Relaxed structures from a DFT study of interstitial Na at the perfect screw dislocation in CdTe (F-43m)

They can include metastable forms and reference structures, such as a clean host or a free molecule. Learned potentials proposed many of the starting structures, and made any amorphous part.

The defect in the dipole's cell (Cd288NaTe288, charge +2), relaxed in r2SCAN:
577
Lattice="24.4714 -22.6404 2.3182 23.7863 22.6404 -2.3204 0 0 18.5481" pbc="T T T"
Te 14.286 10.809 -1.062
Cd 33.04 11.859 -0.902
Cd 30.343 8.101 -0.811
Cd 16.968 11.716 -0.764
Te 27.678 7.127 -0.666
Te 30.355 10.933 -0.723
Te 16.954 14.55 -0.652
Cd 22.307 7.987 -0.638
Te 22.318 10.824 -0.619
Cd 24.983 11.8 -0.606
Cd 19.616 15.521 -0.457
Cd 27.639 15.61 -0.508
Te 24.975 14.634 -0.441
Te 19.569 18.348 -0.151
Te 27.582 18.439 -0.22
Cd 22.222 19.333 -0.12
Te 2.285 -0.455 0.243
Cd 45.156 0.431 0.346
Cd 4.942 0.522 0.293
Cd 14.446 -3.306 0.486
Te 42.494 -0.552 0.481
Te 10.298 -0.434 0.518
Te 4.904 3.348 0.562
Te 36.217 -4.301 0.815
Cd 37.18 0.44 0.829
Cd 39.772 4.211 0.789
Cd 7.569 4.295 0.762
Te 7.572 7.133 0.819
Cd 36.209 -7.166 0.977
Te 37.087 3.273 1.017
Te 39.742 7.046 0.983
Cd 10.261 8.01 1.1
Cd 34.389 8.053 1.236
Cd 12.945 11.77 1.231
Te 12.948 3.245 1.302
Cd 11.919 -6.957 1.415
Cd 12.918 0.41 1.409
Te 15.627 7.001 1.38
Te 34.374 10.89 1.393
Cd 15.633 4.162 1.549
Cd 31.676 4.351 1.512
Te 31.693 7.175 1.496
Te 9.249 -7.942 1.616
Te 34.401 -0.151 1.594
Cd 18.3 7.946 1.582
Te 18.307 10.782 1.561
Cd 29 11.853 1.61
Te 11.929 -4.122 1.733
Cd 34.082 -2.857 1.742
Te 20.992 3.254 1.738
Te 29.022 3.369 1.727
Te 23.659 7.069 1.684
Cd 26.324 8.046 1.657
Te 26.334 10.88 1.705
Cd 20.973 11.752 1.698
Cd 23.653 4.237 1.787
Te 28.995 14.686 1.792
Te 18.348 -0.568 1.856
Cd 29.017 0.551 1.941
Te 20.964 14.586 1.85
Cd 23.625 15.565 1.888
Cd 6.458 -3.224 1.985
Te 26.379 -0.456 2.041
Cd 21.001 0.424 1.974
Cd 26.225 19.373 2.123
Cd 38.552 -3.406 2.194
Te 23.567 18.392 2.18
Te 23.848 -4.263 2.473
Cd 18.509 -3.35 2.521
Cd 26.486 -3.264 2.474
Te 31.802 -4.248 2.556
Te 46.529 -0.496 2.636
Te 6.285 -0.434 2.594
Cd 0.931 0.483 2.581
Cd 24.005 -18.414 2.847
Cd 23.942 -7.088 2.789
Te 15.86 -4.297 2.811
Cd 41.101 0.369 2.843
Cd 8.93 0.541 2.841
Te 21.337 -19.378 2.916
Te 21.283 -8.057 2.865
Te 29.233 -8.016 2.863
Te 23.995 -15.578 2.979
Cd 26.664 -14.626 2.987
Te 26.656 -11.785 2.962
Cd 21.299 -10.892 2.996
Cd 29.332 -10.87 3.047
Cd 31.879 -7.19 2.965
Cd 18.636 -14.67 3.102
Cd 15.919 -7.117 3.118
Te 38.434 -0.634 3.096
Te 41.092 3.218 3.083
Te 8.923 3.364 3.09
Te 18.628 -11.833 3.162
Te 34.734 -11.78 3.267
Na 34.77 -5.666 3.349
Cd 38.405 8.016 3.326
Cd 35.751 4.241 3.377
Te 11.601 7.053 3.444
Cd 13.261 -10.805 3.514
Te 37.388 -8.02 3.491
Te 35.727 7.077 3.53
Cd 11.599 4.21 3.589
Te 14.29 10.797 3.56
Te 13.253 -7.966 3.69
Cd 14.288 7.957 3.676
Cd 33.039 11.858 3.735
Te 33.044 3.422 3.81
Cd 30.341 8.102 3.827
Te 14.302 -0.658 3.851
Te 16.966 3.195 3.891
Te 19.641 7.009 3.911
Te 30.354 10.933 3.914
Cd 16.966 11.719 3.873
Cd 40.081 -7.12 3.966
Cd 7.888 -7.015 3.961
Cd 32.988 0.615 4.01
Cd 19.63 4.172 4.04
Cd 27.666 4.295 4.048
Te 27.677 7.125 3.971
Cd 22.305 7.988 3.999
Te 22.316 10.824 4.016
Cd 24.981 11.802 4.03
Te 16.958 14.551 3.965
Cd 16.947 0.35 4.131
Te 25.008 3.312 4.113
Cd 27.637 15.61 4.128
Cd 10.461 -3.172 4.18
Te 24.973 14.636 4.194
Cd 19.619 15.524 4.171
Te 7.818 -4.177 4.266
Te 22.372 -0.507 4.318
Te 30.376 -0.423 4.271
Cd 25.022 0.487 4.343
Te 40.073 -4.319 4.407
Te 27.582 18.439 4.416
Cd 42.721 -3.336 4.504
Te 19.574 18.349 4.497
Cd 22.226 19.335 4.52
Te 27.851 -4.228 4.805
Cd 22.503 -3.315 4.776
Te 19.858 -4.302 4.853
Cd 30.474 -3.196 4.863
Te 2.284 -0.455 4.879
Cd 4.941 0.52 4.929
Cd 45.162 0.438 4.981
Te 25.29 -8.02 5.123
Cd 14.445 -3.307 5.123
Te 42.501 -0.546 5.116
Te 25.364 -19.328 5.155
Cd 28.03 -18.361 5.202
Cd 19.933 -7.125 5.181
Cd 27.946 -7.047 5.202
Te 10.297 -0.435 5.155
Te 4.902 3.346 5.199
Cd 19.977 -18.456 5.252
Te 28.029 -15.524 5.308
Cd 22.644 -14.658 5.304
Te 22.646 -11.818 5.313
Cd 25.313 -10.859 5.279
Te 33.429 -7.932 5.341
Te 19.975 -15.616 5.408
Cd 30.702 -14.574 5.445
Te 30.714 -11.727 5.382
Te 17.269 -8.063 5.428
Cd 39.768 4.201 5.429
Cd 7.567 4.291 5.398
Cd 17.28 -10.897 5.491
Cd 37.148 0.412 5.51
Te 7.569 7.127 5.457
Cd 33.403 -10.812 5.552
Te 36.334 -4.306 5.582
Te 39.74 7.039 5.621
Te 37.087 3.251 5.66
Cd 10.253 8.015 5.734
Te 14.598 -11.787 5.805
Te 12.948 3.242 5.94
Cd 34.388 8.049 5.873
Cd 12.96 11.677 5.887
Cd 36.207 -7.11 5.967
Cd 12.917 0.407 6.046
Te 15.624 6.999 6.017
Te 34.373 10.887 6.03
Cd 11.919 -6.958 6.052
Cd 31.677 4.346 6.142
Te 31.692 7.169 6.129
Cd 15.633 4.161 6.184
Cd 18.297 7.944 6.218
Te 18.308 10.78 6.195
Cd 28.998 11.854 6.246
Te 9.248 -7.942 6.253
Te 34.423 -0.298 6.284
Te 23.658 7.069 6.32
Cd 26.322 8.047 6.293
Te 26.332 10.881 6.341
Cd 20.972 11.755 6.334
Te 11.928 -4.123 6.37
Te 20.99 3.253 6.374
Te 29.024 3.359 6.362
Cd 23.651 4.236 6.423
Te 28.995 14.687 6.427
Te 18.347 -0.57 6.492
Te 20.962 14.588 6.484
Cd 23.623 15.565 6.524
Cd 6.458 -3.224 6.622
Cd 21 0.423 6.61
Cd 29.025 0.538 6.586
Te 26.382 -0.459 6.676
Cd 34.276 -3.04 6.821
Te 23.571 18.393 6.82
Cd 26.228 19.375 6.76
Cd 38.727 -3.415 6.856
Te 23.854 -4.264 7.107
Cd 26.497 -3.268 7.099
Te 31.802 -4.206 7.219
Cd 18.508 -3.352 7.157
Te 6.284 -0.435 7.231
Cd 0.932 0.484 7.218
Te 46.53 -0.494 7.273
Cd 23.938 -7.089 7.431
Te 15.859 -4.299 7.447
Cd 24.01 -18.406 7.483
Te 21.28 -8.057 7.504
Te 29.351 -7.976 7.506
Cd 41.12 0.38 7.486
Cd 8.93 0.539 7.478
Te 21.342 -19.371 7.552
Te 24.004 -15.57 7.615
Cd 26.673 -14.611 7.624
Te 26.676 -11.769 7.599
Cd 21.297 -10.893 7.634
Cd 32.034 -7.053 7.64
Cd 18.632 -14.673 7.739
Cd 29.346 -10.821 7.688
Te 38.47 -0.646 7.744
Te 41.1 3.225 7.722
Te 8.921 3.361 7.728
Te 18.627 -11.836 7.799
Cd 15.919 -7.118 7.755
Te 34.723 -11.778 7.905
Cd 35.749 4.238 8.011
Cd 38.405 8.015 7.963
Te 11.599 7.051 8.077
Cd 13.26 -10.807 8.151
Te 37.48 -8.131 8.231
Cd 11.597 4.208 8.225
Te 35.727 7.076 8.166
Te 14.303 10.765 8.229
Te 13.252 -7.967 8.327
Cd 14.291 7.931 8.329
Te 33.043 3.423 8.44
Cd 33.038 11.858 8.371
Te 14.301 -0.659 8.488
Te 16.966 3.192 8.526
Te 19.641 7.008 8.547
Cd 30.34 8.101 8.459
Te 30.352 10.932 8.549
Cd 16.975 11.7 8.516
Cd 40.142 -7.146 8.62
Cd 7.887 -7.015 8.598
Cd 33.006 0.615 8.622
Te 27.676 7.123 8.605
Cd 22.305 7.988 8.634
Te 16.985 14.529 8.631
Te 25.007 3.311 8.748
Cd 19.629 4.171 8.677
Cd 27.667 4.293 8.678
Te 22.317 10.825 8.652
Cd 24.981 11.802 8.667
Cd 10.46 -3.173 8.817
Cd 16.947 0.348 8.766
Te 24.975 14.637 8.829
Cd 19.634 15.518 8.819
Cd 27.639 15.613 8.763
Te 7.817 -4.177 8.904
Te 30.385 -0.415 8.916
Te 22.371 -0.507 8.953
Cd 25.022 0.485 8.977
Te 40.096 -4.361 9.115
Te 19.59 18.342 9.147
Te 27.581 18.441 9.056
Cd 42.723 -3.35 9.161
Cd 22.237 19.335 9.163
Te 27.836 -4.229 9.443
Cd 22.505 -3.315 9.407
Te 19.859 -4.301 9.489
Cd 30.453 -3.195 9.514
Te 2.285 -0.453 9.516
Cd 45.166 0.437 9.621
Cd 4.942 0.522 9.566
Te 25.364 -19.327 9.792
Cd 28.029 -18.36 9.838
Te 25.307 -8.017 9.753
Cd 19.933 -7.124 9.82
Cd 27.973 -7.057 9.802
Cd 14.444 -3.308 9.759
Te 42.51 -0.553 9.757
Te 10.296 -0.436 9.792
Te 4.904 3.349 9.835
Cd 19.984 -18.45 9.89
Te 28.027 -15.524 9.945
Cd 22.648 -14.654 9.939
Te 22.651 -11.815 9.949
Cd 25.318 -10.855 9.912
Te 19.978 -15.612 10.044
Te 30.713 -11.73 10.016
Te 33.43 -7.945 9.986
Te 36.271 -4.223 9.978
Cd 7.569 4.296 10.035
Cd 30.699 -14.573 10.082
Cd 17.28 -10.897 10.128
Te 17.269 -8.063 10.065
Cd 37.147 0.41 10.147
Cd 39.768 4.203 10.067
Te 7.574 7.131 10.093
Cd 33.396 -10.795 10.2
Te 37.088 3.252 10.293
Te 39.742 7.041 10.258
Te 14.599 -11.787 10.441
Cd 10.26 8.019 10.37
Cd 36.11 -6.987 10.453
Cd 34.387 8.051 10.507
Cd 12.948 11.759 10.5
Te 12.947 3.241 10.577
Cd 11.917 -6.958 10.688
Cd 12.916 0.406 10.683
Te 15.634 6.982 10.662
Te 34.373 10.889 10.665
Cd 15.636 4.145 10.827
Cd 31.675 4.349 10.767
Te 31.691 7.173 10.761
Te 18.316 10.771 10.842
Te 9.247 -7.943 10.89
Te 34.416 -0.283 10.918
Cd 18.303 7.937 10.86
Cd 26.322 8.046 10.927
Cd 28.997 11.856 10.88
Te 11.928 -4.123 11.006
Te 20.99 3.254 11.011
Te 29.021 3.366 10.998
Te 23.657 7.069 10.956
Te 26.332 10.881 10.977
Cd 20.978 11.748 10.975
Te 18.346 -0.567 11.13
Cd 23.651 4.237 11.058
Te 20.98 14.581 11.127
Te 28.993 14.689 11.064
Cd 20.999 0.423 11.245
Cd 29.021 0.546 11.216
Cd 23.636 15.566 11.164
Cd 6.457 -3.223 11.26
Te 26.38 -0.457 11.312
Cd 34.255 -3.045 11.355
Cd 26.228 19.375 11.402
Cd 38.531 -3.433 11.494
Te 23.572 18.392 11.466
Te 23.846 -4.265 11.744
Cd 26.486 -3.268 11.734
Cd 18.508 -3.35 11.792
Te 31.802 -4.214 11.856
Te 46.535 -0.494 11.912
Te 6.285 -0.433 11.868
Cd 0.936 0.486 11.855
Cd 24.011 -18.405 12.121
Te 21.287 -8.056 12.138
Te 29.34 -7.977 12.139
Cd 23.95 -7.091 12.06
Te 15.859 -4.298 12.084
Cd 41.114 0.372 12.118
Cd 8.93 0.541 12.115
Te 21.344 -19.372 12.191
Te 26.676 -11.77 12.235
Te 24.003 -15.569 12.252
Cd 26.673 -14.61 12.261
Cd 21.299 -10.892 12.269
Cd 29.347 -10.821 12.318
Cd 32.027 -7.069 12.26
Cd 18.634 -14.671 12.376
Te 18.629 -11.834 12.436
Cd 15.916 -7.117 12.391
Te 38.459 -0.64 12.388
Te 41.098 3.22 12.358
Te 8.923 3.364 12.364
Te 34.732 -11.776 12.539
Cd 35.748 4.243 12.639
Cd 38.405 8.018 12.598
Te 11.601 7.054 12.714
Cd 13.26 -10.806 12.787
Te 37.437 -8.05 12.753
Te 35.727 7.081 12.801
Te 14.3 10.782 12.828
Cd 11.598 4.212 12.862
Te 13.251 -7.967 12.964
Cd 14.29 7.946 12.952
Cd 33.039 11.86 13.007
Te 14.303 -0.658 13.126
Te 33.038 3.44 13.072
Cd 30.338 8.108 13.089
Cd 16.97 11.714 13.148
Cd 40.1 -7.134 13.241
Cd 7.886 -7.014 13.235
Cd 32.994 0.635 13.239
Te 16.968 3.192 13.173
Te 19.644 7.006 13.191
Te 27.676 7.127 13.242
Te 30.352 10.938 13.184
Te 16.985 14.546 13.241
Cd 19.632 4.169 13.317
Cd 27.664 4.297 13.314
Cd 22.308 7.986 13.275
Te 22.32 10.822 13.295
Cd 24.984 11.801 13.305
Cd 16.948 0.347 13.408
Te 25.006 3.313 13.385
Cd 19.638 15.523 13.446
Cd 27.64 15.61 13.404
Te 7.819 -4.176 13.54
Cd 10.461 -3.171 13.454
Te 30.379 -0.41 13.549
Te 24.976 14.634 13.473
Te 22.369 -0.507 13.589
Cd 25.019 0.487 13.61
Te 40.064 -4.339 13.697
Te 27.586 18.439 13.693
Cd 42.702 -3.347 13.784
Te 19.561 18.346 13.779
Cd 22.214 19.333 13.8
Cd 22.5 -3.314 14.043
Te 19.855 -4.301 14.125
Te 27.829 -4.229 14.078
Cd 30.442 -3.192 14.129
Te 2.286 -0.453 14.155
Cd 4.943 0.522 14.204
Cd 45.165 0.436 14.256
Te 25.365 -19.326 14.43
Te 25.306 -8.017 14.391
Cd 19.931 -7.124 14.45
Cd 27.973 -7.057 14.434
Cd 14.446 -3.307 14.397
Te 42.507 -0.552 14.392
Te 10.298 -0.433 14.429
Cd 19.981 -18.452 14.526
Cd 28.031 -18.36 14.475
Cd 25.317 -10.856 14.546
Te 4.905 3.349 14.472
Te 28.027 -15.524 14.582
Cd 22.648 -14.655 14.576
Te 22.65 -11.815 14.585
Te 33.415 -7.954 14.624
Te 36.258 -4.211 14.596
Te 19.978 -15.613 14.681
Cd 30.699 -14.574 14.716
Te 30.711 -11.732 14.651
Te 17.268 -8.062 14.7
Cd 39.77 4.207 14.7
Cd 7.57 4.295 14.672
Te 7.573 7.131 14.728
Cd 17.28 -10.896 14.764
Cd 33.396 -10.805 14.828
Cd 37.148 0.432 14.766
Te 37.086 3.268 14.929
Te 39.741 7.044 14.893
Cd 36.089 -6.984 15.007
Cd 10.259 8.018 15.007
Te 14.599 -11.785 15.078
Cd 34.389 8.056 15.142
Cd 12.959 11.715 15.124
Te 12.948 3.245 15.213
Cd 11.918 -6.956 15.325
Cd 12.918 0.41 15.32
Te 15.624 7.004 15.299
Te 34.374 10.894 15.302
Cd 31.665 4.37 15.393
Te 31.689 7.19 15.396
Te 9.248 -7.94 15.526
Te 34.406 -0.244 15.54
Cd 15.633 4.165 15.464
Cd 18.299 7.944 15.496
Te 18.308 10.781 15.475
Cd 29.001 11.853 15.521
Te 11.929 -4.121 15.643
Te 29.019 3.37 15.634
Te 23.661 7.068 15.596
Cd 26.326 8.046 15.567
Te 26.335 10.88 15.616
Cd 20.974 11.752 15.611
Te 20.993 3.253 15.651
Cd 23.654 4.235 15.698
Te 28.997 14.686 15.704
Te 18.349 -0.569 15.769
Cd 29.014 0.549 15.846
Te 20.963 14.585 15.767
Cd 23.624 15.563 15.803
Cd 6.461 -3.222 15.897
Cd 34.204 -3.001 15.879
Te 26.374 -0.453 15.948
Cd 21.002 0.423 15.884
Cd 26.227 19.374 16.035
Cd 38.553 -3.435 16.078
Te 23.57 18.39 16.093
Te 23.842 -4.264 16.38
Cd 18.509 -3.352 16.432
Cd 26.479 -3.262 16.365
Te 31.799 -4.215 16.479
Te 46.529 -0.495 16.55
Te 6.287 -0.433 16.506
Cd 0.932 0.482 16.493
Cd 23.935 -7.09 16.688
Te 15.86 -4.297 16.722
Cd 41.111 0.374 16.75
Te 21.343 -19.373 16.827
Cd 24.01 -18.406 16.758
Te 21.277 -8.058 16.773
Te 29.346 -7.976 16.775
Cd 8.932 0.543 16.753
Te 24.003 -15.57 16.889
Cd 26.673 -14.611 16.897
Te 26.675 -11.77 16.871
Cd 21.297 -10.893 16.904
Cd 32.034 -7.069 16.899
Cd 18.634 -14.671 17.012
Cd 29.345 -10.822 16.951
Cd 15.919 -7.117 17.028
Te 38.454 -0.645 17.002
Te 41.095 3.221 16.994
Te 8.924 3.366 17.002
Te 18.627 -11.834 17.072
Te 34.73 -11.774 17.178
Cd 38.408 8.022 17.235
Te 37.5 -8.084 17.27
Cd 35.751 4.255 17.277
Cd 13.262 -10.803 17.424
Te 11.602 7.057 17.351
Te 35.728 7.091 17.438
Cd 11.6 4.213 17.498
Te 13.253 -7.964 17.601
Cd 14.285 7.967 17.596
Te 33.031 3.481 17.703
Te 14.303 -0.657 17.763
Cd 32.962 0.686 17.837
Te 16.967 3.196 17.804
Te 19.643 7.009 17.824
Cd 40.144 -7.119 17.87
Cd 7.889 -7.014 17.872
Cd 16.948 0.351 18.043
Te 25.01 3.312 18.025
Cd 19.631 4.172 17.953
Cd 27.668 4.297 17.955
Cd 10.462 -3.171 18.091
Te 7.819 -4.176 18.178
Te 22.372 -0.507 18.229
Te 30.375 -0.405 18.183
Te 40.02 -4.328 18.334
Cd 25.021 0.487 18.253
Cd 42.67 -3.347 18.422
Te 27.818 -4.224 18.716
Cd 22.503 -3.314 18.684
Cd 30.426 -3.192 18.738
Te 19.858 -4.301 18.765
Te 25.282 -8.023 19.023
Cd 27.936 -7.052 19.036
Te 25.363 -19.329 19.066
Cd 28.029 -18.363 19.112
Cd 19.934 -7.124 19.091
Cd 19.98 -18.454 19.162
Te 28.027 -15.526 19.219
Cd 22.645 -14.658 19.212
Te 22.645 -11.819 19.222
Cd 25.312 -10.862 19.18
Te 19.975 -15.615 19.318
Te 30.708 -11.733 19.286
Te 17.27 -8.061 19.338
Te 33.429 -7.956 19.281
Cd 30.7 -14.579 19.353
Cd 17.282 -10.895 19.401
Cd 33.395 -10.824 19.473
Te 14.6 -11.781 19.715
